Crystal	Space group	Functional	Formation energy [eV per atom]
C18H10Cl2	P-1	r²SCAN+rVV10	0.00